formula; symmetry; case; method; remark; p-orbital spin population in the atom's PAW sphere [electrons]
alpha-quartz SiO2; P3221; fluorine interstitial defect adjacent to a hydrogen interstitial defect (F_i–H_i), charge -1, spin 1/2, about C1 symmetry, nucleus: O with 2 Si at 1.60 to 1.70 Å, 2.29 Å from the atom with the most spin; HSE06; this charge is never the stable one; 0.038
Si2N2O; Cmc21; oxygen on the nitrogen site adjacent to a nitrogen-site vacancy (O_N–V_N), charge +1, spin 1/2, about C1 symmetry, nucleus: O with 2 Si at 1.61 to 1.64 Å, 1.61 Å from the atom with the most spin; HSE06; this charge is never the stable one; 0.052
β-Si3N4; -; iron interstitial defect (Fe_i), charge 0, spin 1, about S6 symmetry, nucleus: N with 3 Si at 1.73 Å, 3.3 Å from the atom with the most spin, mean of 6 alike; HSE06; -; -0.002
HfO2; Pca21; oxygen interstitial (O_i), charge +1, spin 1/2, about C1 symmetry, nucleus: O with 3 Hf at 2.06 to 2.16 Å, 3.38 Å from the atom with the most spin; HSE06; "this charge is never the stable one; the electron may be partly the host's own"; 0.019
theta-Al2O3; C2/m; aluminum–oxygen divacancy (V_Al–V_O), charge +1, spin 1, on the Al site with 4 O at a mean 1.77 Å and the O site with 3 Al at a mean 1.83 Å, about C1 symmetry, nucleus: O with 2 Al at 1.89 to 1.90 Å, with the most spin; HSE06; -; 0.714
wurtzite ZnO; P63mc; magnesium substituting for zinc adjacent to a zinc-site vacancy (Mg_Zn–V_Zn), charge 0, spin 1, about C1 symmetry, nucleus: O with 3 Zn at 2.01 Å, with the most spin; HSE06; -; 0.676
ZnGaInO4; P2/m; tin substituting for indium adjacent to a zinc-site vacancy (Sn_In–V_Zn), Ga and Zn ordered in rows, charge 0, spin 1/2, on the In site with 6 O at a mean 2.19 Å, about C1 symmetry, nucleus: O with 1 Ga at 1.89 Å and 1 Zn at 1.99 Å, with the most spin; HSE06; this charge is never the stable one; 0.691